Simulation summary

With r2SCAN, we obtain for a Zn atom (bonded to 4 O; 3.31 Å from the defect) at an O vacancy holding one H (charge +1; as H on metal; the missing O was bonded to 1 In and 2 Ga; nearest metals Ga at 1.9 Å, Ga at 2.1 Å, In at 2.3 Å, Zn at 2.8 Å and Zn at 3.1 Å) in glassy InGaZnO4 (remark: such values missed their lab check; a learned potential made the glass; includes a lasting rearrangement of the glass) a ⁶⁷Zn quadrupolar coupling constant C_Q of 25.1 MHz and an EFG asymmetry parameter η of 0.47.
With HSE06 + transition-state theory with r2SCAN prefactors, we obtain for interstitial H in amorphous Ga-Zn oxide (Ga:Zn = 2:1) (168-atom sample no. 3) (remark: a learned potential made the glass; the activation energy is too high, to judge by measurements) a log10 of the defect diffusion coefficient in cm²/s at 100 °C, with the Fermi level at the CBM and trapping at charge -1 of -19.0, a log10 of the defect diffusion coefficient in cm²/s at 200 °C, with the Fermi level at the CBM and trapping at charge -1 of -15.4, a log10 of the defect diffusion coefficient in cm²/s at 300 °C, with the Fermi level at the CBM and trapping at charge -1 of -13.0 and a log10 of the defect diffusion coefficient in cm²/s at 400 °C, with the Fermi level at the CBM and trapping at charge -1 of -11.3.
Calculations on an Y_Hf–V_O pair at the 180° domain wall lying in the (100) plane of the polar o-phase (Pca2₁) of Hf0.5Zr0.5O2 (reversal of the tetragonal pattern without a polar-layer shift, cations ordered on alternate planes normal to c, one defect of charge +1 per 51 Å² of wall, at (0, 0, 0) and (-0.25, -0.25, 0.25) of the nonpolar prototype cell, O site in 3-fold coordination) with r2SCAN+rVV10 yield a shortest Y bond length at the most stable site at the domain wall of 2.16 angstrom, a net atomic charge of Y from Bader analysis, most stable site at the DW of 2.23 e, a smallest Y bond length, lower-energy domain of 2.18 angstrom and a q_Bader(Y) in the preferred domain of 2.22 e.
With PBEsol + Landauer transport, we obtain for the hcp Ru (10-12)[1-210] symmetrical tilt grain boundary containing Mg (replacing Ru, 1.46 solute atoms per nm²) (remark: the same calculation in r2SCAN missed its lab check on pure metals' clean boundaries; may not be converged) a solute-induced increase in specific grain boundary resistance of 0.047 fΩ m², a resistance–area product (RA) of 0.591 fΩ m², a mean probability of electron backscattering at the interface of 50.6 % and a ballistic Landauer conductance per unit area of 0.8565 ×10¹⁵ S/m².
With RPBE-D3//r2SCAN+rVV10, we obtain for NH2 adsorbed on dehydrated a-SiO2 with strained, exposed Si sites and a free OH density of 1.4 nm⁻² (adsorbed without dissociation, 0.69/nm²) (remark: the same calculation in r2SCAN+rVV10 missed its lab check; one small patch, and a learned potential made the glass; the surface is metastable, as it has a lower form) an E_ads (negative for stable adsorption) of -1.41 eV.
With ωB97M-V without VV10//ωB97X-D3(BJ), we obtain for gaseous SiCl(NH2) (name: amidochlorosilicon) (remark: not checked against measurements) a static electronic polarizability (α_xx + α_yy + α_zz)/3 of 8.12 Å3.
Calculations on (cyclopentadienyl)tris(dimethylamido)hafnium adsorbed on a full inhibitor layer of acetic acid (bound by AcOH + OH* → C2H3O2* + H2O; 6.7 per nm²) on a-HfO2 slab with 6.7 surface OH per nm² (supercell area 1.19 nm², p_gas = 10 Pa) with transition-state theory on rev-vdW-DF2//r2SCAN+rVV10 (remark: not checked against measurements; one patch of a glass that a learned potential made; with estimated vibrations) yield a log10 of the equilibrium fractional coverage of the molecular (non-dissociated) precursor state at 250 °C, ignoring its reactions of -8.4.
With rev-vdW-DF2, we obtain for Si(CH3)3* dissociation into Si(CH3)2* and CH3* on Ni(111) (remark: this method missed its lab check) an intrinsic activation energy of the surface step, from the adsorbed reactant of 0.32 eV.
Calculations on gaseous GeMe2(tBu) (name: (tert-butyl)dimethylgermanium) with ωB97M-V//ωB97X-D3(BJ) yield a Ge 4p weight in the hole orbital created by vertical ionization of 65 %, a C 2p weight in the hole orbital created by vertical ionization of 13 %, a Ge 4s weight in the hole orbital created by vertical ionization of 10 %, a H 1s weight in the hole orbital created by vertical ionization of 8 % and an RMS radius of the orbital vacated by vertical ionization of 1.9 angstrom.
With PBEsol ΔSCF on r2SCAN+rVV10 geometries, we obtain for a Cl atom (in Cl5Si2; bonded to Si; Cl-Si 2.07 Å) of reacted Si2Cl6 (split into Cl5Si2 (on Cu) and Cl (on Cu)) on bare Cu(111) (coverage 1.14 per nm²) (remark: not checked against measurements; other products may be lower) a Cl 2p3/2 CLS vs. Si-bonded Cl in gas-phase Si2Cl6 (WF of the adsorbate-free surface added) of -1.93 eV.
With r2SCAN+rVV10//rev-vdW-DF2, we obtain for CH2NH2_ads → CHNH2_ads + H_ads on silicon-terminated CoSi2(111) (remark: the same calculation in rev-vdW-DF2 missed its lab check) an intrinsic activation energy of the surface step, from the adsorbed reactant of 0.55 eV.
With r2SCAN+rVV10, we obtain for the polar Pca2₁ phase of ZrO2 with 6.25 cat.% Ge ((111)-oriented film at +1% biaxial strain, single Zr30Ge2O64 special quasirandom structure) a volume/cation of 34.13 Å3, an average polar distortion amplitude per anion, measured from the fluorite positions of 0.222 angstrom and a σ_in-plane, mean (+ tensile, − compressive) of 2.3 GPa.
Calculations on an O atom (bonded to 1 In and 3 Zn; 2.99 Å from the defect) at interstitial H (charge -1; as a hydroxyl; nearest metals In at 2.3 Å, Zn at 2.4 Å, Zn at 2.6 Å, In at 2.7 Å and Zn at 2.7 Å) in indium zinc oxide (amorphous, 1 In per 3 Zn) with LAK on r2SCAN geometries (remark: such values missed their lab check; a learned potential made the glass; it may ionize in a larger cell; metals trap two of the electrons, and in HSE06 such forms are almost never as stable as charge +1; the sign means little, as η is near 1) yield a ¹⁷O NMR quadrupolar coupling parameter C_Q of 3.19 MHz.
Calculations on interstitial zinc (Zn_i) diffusion in cubic diamond (C) (path: the lowest for long-range travel, charge +2) with r2SCAN (remark: this method missed its lab check) yield a lowest principal component of the activation elastic dipole tensor, transition state minus the orientation average of the ground state (positive if the crystal expands) of -18.6 eV, an intermediate principal value of the saddle-point elastic dipole tensor relative to the orientation-averaged ground state (positive = expansive) of 14.7 eV and a largest principal value of the saddle-point elastic dipole tensor relative to the orientationally averaged ground-state dipole tensor (positive for lattice expansion) of 14.7 eV.
Calculations on oxygen in an interstitial position in 4H-SiC (space group P6_3mc) (total magnetization (μB): 1 for q = +1, 0 for q = 0, metastable minimum for q = 0) with DD-r2SCAN (remark: from an extrapolated curve; such barriers missed their lab check, and real ones can be far lower) yield a classical barrier for hole capture at charge state 0 (configuration-coordinate diagram) of 0.11 eV and an E_b (Marcus), hole capture, q = 0 of 0.06 eV.
With r2SCAN+rVV10, we obtain for TiF4 on fluorinated alpha-Al2O3(0001) with 15.3 bridge-bonded F per nm² (adsorbed without dissociation, 0.73/nm²) an energy cost of deforming the surface to its adsorbed geometry of 0.01 eV, an energy cost of distorting the adsorbate from its free geometry to its adsorbed geometry of 0.01 eV, an E_int between the deformed adsorbate and surface of -0.32 eV, an E_ads,nl (nonlocal dispersion part of the adsorption energy) of -0.19 eV, an adsorption-induced change in zero-point energy of 0.02 eV and a highest harmonic vibrational frequency of the adsorbate of 797 cm⁻¹.